At the r²SCAN level, the (100) surface of Cd3Hg2S4Te (Imm2) (8.5 Å film) shows a VBM depth below vacuum of 5.59 eV. According to DFT-LDA, a (110)-oriented surface of TlCuZrSe$_{3}$ (Cmcm, orthorhombic) (11.0 Å film) has a VBM depth below vacuum of 5.20 eV. According to HSE, the (110) surface of Rb2AgRhCl6 (Fm-3m) (10.5 Å film) has a VBM depth below vacuum of 7.00 eV. According to PBEsol+D3, the (010) surface of SrTeO4 (P2/c) (18.1 Å film) has a VBM depth below vacuum of 5.38 eV.